formula	space group	case	method	remark	result
insertion Ti(CH3)Cl3(g) + SiF2(g) → Ti(SiF2CH3)Cl3(g)	-	-	PW6B95-D3(BJ)//ωB97X-D3(BJ)	the same calculation in ωB97M-V missed its lab check on activation energies	enthalpy of activation at 298 K (singlet pathway, from separated reactants) 4.4 kJ/mol
thermal ALD of NiSi2 on Si-terminated NiSi2(111) using Ni(iPr-dad)2 followed by SiH3N(CH3)2	-	doses: 10 Pa for 2 s then 100 Pa for 10 s, with 5 s purges, iPr-dad: 1,4-diisopropyl-1,4-diazabutadiene	a mean-field microkinetic model on optB88-vdW//rev-vdW-DF2 (worse than guessing on published processes)	this model missed its lab check; growth from the precursor alone may be false; the model has no sink for the precursor's carbon, so any that stays limits growth; no growth of NiSi2; that may be false, as this functional puts deposition too far uphill; not yet steady	net Si deposition per ALD cycle at 100 °C 0.0062 atoms/nm²
NbAs	I41md	free-standing 0.69 nm thick (100) film, 4 atomic layers, 300 K, current along [001]	r2SCAN	not checked against measurements; magnetic here, unlike the bulk, perhaps spuriously; functionals differ widely on its moments; another spin state competes	ballistic conductance per unit width 1.78 G₀/nm; ballistic conductance per unit cross-sectional area 0.199 ×10¹⁵ S/m²; ballistic conductance per unit area normalised by its bulk value 9.60; ratio of electrical conductivity to that of the bulk for a common constant relaxation time 7.72; majority-spin fraction of the ballistic conductance 51 %
Si2Ti	Fddd, #70	complex of C at an interstitial site and a vacant Ti site, in a hole beside the vacant site, with a the shortest axis and c the longest	RPBE + defect scattering theory	not checked against measurements	isotropic average of the dilute-limit defect resistivity per at.% 44.1 μΩ cm per at.%
clean (111) surface of rhodium	-	surface Rh atom (bonded to 9 Rh, and to C of the adsorbate; 0.1 Å above the adsorbate-free surface's top heavy atom; one of 2 alike) beside intact adsorbed CpH, surface coverage 1.01 nm⁻²	r2SCAN+rVV10	-	shortest Rh–Rh bond length 2.67 Å; longest Rh-Rh bond distance 2.75 Å; Rh–C(ads) bond length 2.13 Å
monoclinic HfO2	-	complex of Nb substituting for Hf and Zr substituting for Hf, charge 0, spin 1/2, about C1 symmetry, nucleus: O with 1 Nb at 2.00 Å and 2 Hf at 2.07 to 2.13 Å, 2.0 Å from the atom with the most spin	HSE06	the sign means little, as η is near 1	oxygen-17 quadrupole coupling constant (QCC) 1.49 MHz; η 0.94
Ge-I	-	complex of substitutional Bi and H at an interstitial site, at the measured lattice, charge 0, atom: Ge with 1 H at 1.59 Å, 3 Ge at 2.42 Å and 1 Bi at 3.02 Å, 1.6 Å from the defect	r2SCAN	-	ground-state q_Bader(Ge) 0.24 e; change in Ge Bader charge relative to the perfect crystal 0.24 e
amorphous oxide with a metal composition of In:Ga:Zn = 3:1:1	-	In atom (bonded to 6 O; 3.50 Å from the defect) at an O vacancy (charge 0; the missing O was bonded to 1 In and 2 Ga; nearest metals In at 1.4 Å, Ga at 1.8 Å, Ga at 2.3 Å, In at 3.5 Å and In at 3.5 Å)	HSE06 on r2SCAN geometries	such values missed their lab check, which had only other elements; a learned potential made the glass; it may ionize in a larger cell	nuclear quadrupole interaction constant C_Q(¹¹⁵In) -258 MHz
monoclinic As2Se3	P21/c, #14	Rh substituting for As, 4e Wyckoff site, 3 Se neighbours, mean distance 2.42 Å	DD-RSH-CAM	-	emission FWHM at 300 K for hole capture in charge state -1 0.34 eV
amorphous In-Zn oxide (In:Zn = 1:2)	-	O atom (bonded to 1 In and 3 Zn; 3.65 Å from the defect) at an O vacancy (charge +2; the missing O was bonded to 2 In and 2 Zn; nearest metals Zn at 2.3 Å, Zn at 2.3 Å, In at 2.7 Å, In at 3.0 Å and Zn at 3.0 Å)	HSE06 on r2SCAN geometries	such values missed their lab check; a learned potential made the glass	¹⁷O NMR quadrupolar coupling parameter C_Q -2.65 MHz
amorphous In-Ga-Zn oxide (In:Ga:Zn = 2:1:3)	-	O atom (bonded to 2 In and 1 Ga; 2.82 Å from the defect) at an O vacancy holding two H (charge 0; as two H on metals; the missing O was bonded to 2 In and 2 Zn; nearest metals In at 2.2 Å, In at 2.2 Å, Zn at 2.4 Å, Zn at 3.1 Å and Zn at 3.1 Å)	LAK on r2SCAN geometries	such values missed their lab check; a learned potential made the glass	¹⁷O NMR quadrupolar coupling parameter C_Q 3.47 MHz
a-In2O3	-	O atom (neighbours In at 2.15 Å (which has 6 O), In at 2.17 Å (4 O), In at 2.18 Å (6 O), In at 2.24 Å (5 O); 2.6 Å from the defect) at an O vacancy with one H 2.1 Å away (charge -1; as H on metal; the missing O was bonded to 3 In; the metals nearest to the vacant site are In at 1.6 Å, In at 1.8 Å, In at 2.1 Å, In at 3.6 Å and In at 3.8 Å)	LAK on r2SCAN geometries	such values missed their lab check; a learned potential made the glass; it may ionize in a larger cell; metals trap two of the electrons, and in HSE06 such forms are almost never as stable as charge +1	¹⁷O NMR quadrupolar coupling parameter C_Q 2.08 MHz; quadrupole asymmetry parameter η 0.64
the reaction SiHCl3* → SiHCl2* + Cl* on Si-terminated tetragonal MoSi2(112) precovered with 12.1 O per nm²	-	1.24 nm² cell	optB88-vdW//rev-vdW-DF2	the same calculation in rev-vdW-DF2 missed its lab check on clean surfaces' barriers; the layer has a lower arrangement that the search missed; the surface itself rearranges; may include a further rebuilding of the surface; the barrier may be too low, as DFT didn't follow the whole path	transition-state level on the energy profile, with the gas-phase reactant as zero 0.57 eV
the gas-phase reaction Ru(cymene) + C6H5OH → RuH(OC6H5)(cymene)	-	second reactant: a molecular model of a phenolic hydroxyl; surface modeled: an oxidised carbon mask, or a resist; cymene: p-cymene	transition-state theory with Eckart tunneling on r2SCAN-D4//ωB97X-D3(BJ) (ωB97X-V for some structures)	not checked against measurements; another of the model's groups binds in the highest saddle, which may lie too low; needs a change of spin, so may be far slower; another path, which needs no crossing of spins, may set the rate; overstated, as the saddle lies below the reactants	common logarithm of the limiting high-pressure second-order rate constant in cm³/(molecule·s) at 100 °C via the singlet pathway -9.6; common logarithm of the limiting high-pressure second-order rate constant in cm³/(molecule·s) at 200 °C via the singlet pathway -9.5; common logarithm of the limiting high-pressure second-order rate constant in cm³/(molecule·s) at 300 °C via the singlet pathway -9.5; common logarithm of the limiting high-pressure second-order rate constant in cm³/(molecule·s) at 400 °C via the singlet pathway -9.9
OH-terminated amorphous SiO2 (4.1 OH nm⁻²)	-	reaction O-H* + O-Si(OH)3* → (O)2Si(OH)2* + H2O (condensation; following O-H* + SiCl4 → O-SiCl3* + HCl and then O-SiCl3* + H2O → O-SiCl2(OH)* + HCl and then O-SiCl2(OH)* + H2O → O-SiCl(OH)2* + HCl and then O-SiCl(OH)2* + H2O → O-Si(OH)3* + HCl; the grafted Si is bonded to one O of the surface), 1.45 nm² supercell	HSE06-D3(BJ)//r2SCAN+rVV10	not checked against measurements; one patch of a glass that a learned potential made	energy of reaction including desorption of the gaseous product 0.75 eV; ΔE_rxn to the separated products at the best site found 0.55 eV; reaction energy with the products still adsorbed 0.26 eV; volatile by-product desorption energy 0.49 eV
anatase TiO2 (I41/amd) with W/(W+Ti) = 3.12% (9.1×10²⁰ cm⁻³)	-	periodically repeated neutral dopants, lattice constants fixed at the undoped r2SCAN values, no SOC	r2SCAN	not checked against measurements	EV(doped) − EV(undoped) with the host cores aligned -0.087 eV; retained spectral weight at the valence band maximum (VBM) 98 %; atom-projected weight of W at the valence band edge EV 0.1 %; ΔEC on doping (host-core aligned) -0.016 eV; retained spectral weight at the conduction band minimum (CBM) 95 %; CBM weight on W 6.2 %
monoclinic-phase (001) HfO2 on top of a-SiO2	-	Si atom (bonded to 3 O at 1.60 to 1.63 Å and 1 Si at 2.37 Å; 1.3 Å from the defect's centre; 4.0 Å into the amorphous SiO2 from the interface) at an O vacancy (charge 0; 4.6 Å into the amorphous SiO2 from the interface) in a stack	HSE06	one small model of the interface	IAO-derived net atomic charge q(Si) in the ground state 1.37 e
amorphous In-Ga-Zn oxide (In:Ga:Zn = 2:1:1)	-	O atom (bonded to 1 In and 2 Ga; 3.31 Å from the defect) at an O vacancy holding one H (charge -1; as H on metal; the missing O was bonded to 1 Ga and 2 Zn; nearest metals Zn at 1.6 Å, Ga at 1.6 Å, Zn at 2.6 Å, Zn at 2.7 Å and Zn at 3.4 Å)	LAK on r2SCAN geometries	such values missed their lab check; a learned potential made the glass; it may ionize in a larger cell; metals trap two of the electrons, and in HSE06 such forms are almost never as stable as charge +1	¹⁷O NMR quadrupolar coupling parameter C_Q 4.68 MHz
monoclinic O2Zr	-	complex of N substituting for O and Sr substituting for Zr, charge +2, spin 1/2, on the O site with 3 Zr at a mean 2.09 Å, about C1 symmetry, nucleus: Zr with 6 O at 2.07 to 2.20 Å and 1 N at 2.41 Å, 2.41 Å from the atom with the most spin	HSE06	the isotropic part is numerically unsure by about 3 MHz; the isotropic part lacks core polarization	⁹¹Zr isotropic hyperfine coupling constant 7.10 MHz
amorphous InGaO_x (In/Ga = 1/5)	-	Ga atom (bonded to 5 O; 3.79 Å from the defect) at an O vacancy (charge +2; the missing O was bonded to 1 In and 2 Ga; nearest metals Ga at 1.9 Å, In at 2.2 Å, Ga at 2.3 Å, Ga at 3.2 Å and Ga at 3.3 Å)	LAK on r2SCAN geometries	such values missed their lab check; a learned potential made the glass	⁷¹Ga quadrupole coupling C_Q (eQV_zz/h) 15.4 MHz
amorphous InZnO_x (In/Zn = 1/3)	-	O atom (bonded to 1 In and 3 Zn; 2.98 Å from the defect) at an O vacancy (charge +2; the missing O was bonded to 1 In and 3 Zn; nearest metals Zn at 2.1 Å, Zn at 2.1 Å, In at 2.5 Å, Zn at 2.8 Å and In at 3.3 Å)	r2SCAN	such values missed their lab check; a learned potential made the glass	¹⁷O NMR quadrupolar coupling parameter C_Q -2.10 MHz; quadrupole asymmetry parameter η 0.52
Co substituting for Cu at the coincidence interface of Al-terminated θ-CuAl2(001) with N-terminated WC-type TaN(0001)	-	one solute per 1.08 nm² of interface, lattice-matched at 3:15 surface cells with a 15° twist, mismatch strain of 0.1% and -3.7% taken up by TaN	PBEsol	not checked against measurements; an idealized interface, with no sites tried inside the TaN	solute segregation energy to the energetically preferred site from a substitutional site in bulk CuAl2 (negative if bound) 0.21 eV
beta-Ga2O3	C2/m	Ca on Ga's site next to a vacancy of Ga, on the Ga site with 4 O neighbours at a mean 1.84 Å and the Ga site with 6 O neighbours at a mean 2.00 Å, net spin 1 μB at charge +1 and 2 μB at charge 0	r2SCAN	the same atoms are lower as another defect; the spin is unsure; may be a broken-symmetry spin state; from an extrapolated curve; such values missed their lab check	relaxation energy in charge state +1, from the equilibrium geometry of charge state 0 0.90 eV; Huang–Rhys factor for lattice relaxation after the charge-state change 0 → +1, evaluated in charge state +1 25
rutile O2Sn	P42/mnm, #136	Pt substituting for Sn, charge +1, spin 1/2, about D2h symmetry, nucleus: Pt with 6 O at 1.94 to 2.00 Å, part of the defect and with the most spin	DD-PBE0 on HSE06 geometries	transition-metal guests' couplings missed their lab check; the orbital term is left out, and may be large	b(¹⁹⁵Pt) (A∥ = a_iso + 2b) -203 MHz
hexagonal BN	-	complex of Be substituting for B and Be substituting for B, at the measured lattice, charge +1, spin 3/2, about C1 symmetry, nucleus: N with 2 B at 1.45 Å and 1 Be at 1.66 Å, 2.68 Å from the atom with the most spin	DD-PBE0 on HSE06 geometries	-	¹⁴N isotropic hyperfine coupling constant 7.67 MHz; nitrogen-14 anisotropic hyperfine parameter (A∥ − a)/2 7.80 MHz; e²Qq/h (¹⁴N) 3.56 MHz; net spin within the atom's Voronoi cell 0.494 electrons
amorphous oxide with a metal composition of In:Ga:Zn = 4:1:1	-	O atom (of a hydroxyl; neighbours In at 2.04 Å (which has 6 O), In at 2.10 Å (6 O); H at 1.025 Å; 1.02 Å from the defect) at interstitial H (charge -1; as a hydroxyl; nearest metals Zn at 2.5 Å, In at 2.5 Å, In at 2.7 Å, In at 2.8 Å and In at 3.0 Å)	r2SCAN ΔSCF	a learned potential made the glass; metals trap two of the electrons, and in HSE06 such forms are almost never as stable as charge +1; includes a lasting rearrangement of the glass; without the cell's charged background, about 0.2 eV higher per unit of positive charge	O 1s core-level shift (CLS) from the mean O binding energy in the pristine film 0.46 eV
GaInO4Zn	P2/m, #10	complex of a Ga antisite on the Zn site and a vacant Zn site, cation-ordered structure, total magnetic moment 1 μB for q = 0 and 0 μB for q = -1	HSE06 + one-dimensional multiphonon theory	one charge is never the lowest (negative U); the carrier changes its orbital on the way; from an extrapolated curve; near or past the s-wave limit, so it only shows fast capture; such values missed their lab check badly, and real capture can be far faster	direct non-radiative multiphonon capture cross-section for holes at 300 K, defect initially in charge state -1 1e-13 cm²; direct non-radiative multiphonon capture cross-section for holes at 150 K, defect initially in charge state -1 2.3e-13 cm²; direct non-radiative multiphonon capture cross-section for holes at 450 K, defect initially in charge state -1 5.8e-14 cm²; hole capture coefficient Cp at 300 K by direct multiphonon capture, initial charge state -1 8.1e-07 cm³/s; Ea(σp) near 300 K, q = -1 before capture -0.03 eV
Al3GaP4	P-43m, #215	Fe substituting for Al, ordered alloy, under the most favorable growth conditions for the defect, Δμ_Fe = -0.51 eV and Δμ_Al = -1.1 eV relative to the elemental phases	r2SCAN with HSE06 band edges	not checked against measurements	formation energy in the +2 charge state with the Fermi level at the valence band maximum 1.82 eV; formation energy in the 0 charge state with the Fermi level at the valence band maximum 1.51 eV; formation energy in the -1 charge state with the Fermi level at the valence band maximum 2.87 eV; formation energy in the -2 charge state with the Fermi level at the valence band maximum 5.36 eV; ΔHf (EF = E_VBM + Eg/2) 1.51 eV
ZrO2(-111) (monoclinic, fluorinated surface, 18.0 F/nm²)	-	reaction Zr(acac)2* + F* + Hacac(g) → Zr(acac)3* + HF(g) at a top Zr atom (originally bonded to 6 F; already out on the surface, 6.4 Å from its lattice site), 1.33 nm² supercell with the surface rebuilt	ωB97M-V//r2SCAN+rVV10	not checked against measurements; crowded by its periodic images; the surface has many rebuilt forms, and lower ones may exist; the surface is metastable, as it has a lower form	reaction energy of ligand uptake -0.17 eV
amorphous GaZnO_x (Ga/Zn = 1/1)	-	Ga atom (bonded to 4 O; 3.13 Å from the defect) at an O vacancy holding two H (charge 0; as two H on metals; the missing O was bonded to 2 Ga and 1 Zn; nearest metals Ga at 1.7 Å, Ga at 2.0 Å, Zn at 2.4 Å, Zn at 3.0 Å and Zn at 3.3 Å)	r2SCAN	not checked against measurements; a learned potential made the glass; with the core hole its sign may differ	Ga 1s XPS binding energy shift (initial-state approximation) referenced to the mean of all Ga sites in the defect-free film 0.03 eV; change in the atom's initial-state Ga 1s binding energy on introducing the defect 0.31 eV
amorphous InZnO_x (In/Zn = 2/1)	-	O atom (bonded to 3 In and 1 Zn; 2.91 Å from the defect) at interstitial H (charge +1; as a hydroxyl; nearest metals In at 2.6 Å, In at 2.6 Å, In at 2.9 Å, In at 3.4 Å and In at 3.5 Å)	r2SCAN	not checked against measurements; a learned potential made the glass; without the cell's charged background, about 0.2 eV higher per unit of positive charge; with the core hole its sign may differ	O 1s XPS binding energy shift (initial-state approximation) referenced to the mean of all O sites in the defect-free film 0.30 eV; change in the atom's initial-state O 1s binding energy on introducing the defect 0.17 eV
cristobalite-like GeSe2	I-42d, #122	Bi substituting for Ge	r2SCAN+rVV10 with HSE06 band edges	a charge may not be stable; this method missed its lab check on levels	zero-phonon transition energy for electron capture by the q = 0 defect 1.52 eV; reorganization energy for electron capture by the q = 0 defect 0.44 eV; mean phonon energy ħω for electron capture at q = 0 16 meV; Huang–Rhys factor S (lower bound, electron capture, q = 0) 26.4; classical activation energy for non-radiative electron capture by a centre of charge 0 0.68 eV; PL FWHM (300 K, electron capture, initial charge 0) 0.36 eV